First-principles data

N vacancy with added 2 H near the interface of pseudomorphic Al0.25Ga0.75N on GaN(0001), 1.0 Å into the Al0.25Ga0.75N from interface 1, the Ga face, (0001), of GaN against Al0.25Ga0.75N by DFT-r2SCAN (remark: one site in one model; not checked against measurements) → binding energy (positive if bound) relative to 2 separate atoms of interstitial H 5.0 Å into the Al0.25Ga0.75N (Fermi level at the VBM of GaN) 0.24 eV, binding energy (positive if bound) relative to 2 separate atoms of interstitial H 5.0 Å into the Al0.25Ga0.75N (Fermi level at mid-gap of GaN) 1.86 eV, binding energy (positive if bound) relative to 2 separate atoms of interstitial H 5.0 Å into the Al0.25Ga0.75N (Fermi level at the CBM of GaN) 3.65 eV